Calculated properties

2×1-reconstructed 3C-SiC(001) surface, otherwise fully H-terminated, reaction SiCl4(g) → SiCl3* + Cl* (dissociative adsorption) at the two atoms of one dimer (bare Si and bare Si), 1.52 nm² cell; r2SCAN+rVV10; transition-state interatomic distance of the Si–Si bond made in the reaction 3.46 Å; d(Cl–Si) at the TS (bond formed) 2.33 Å; TS bond length of the Si–Cl bond that is cleaved 2.19 Å; lower bound on the magnitude of the imaginary frequency at the transition state 107 cm^-1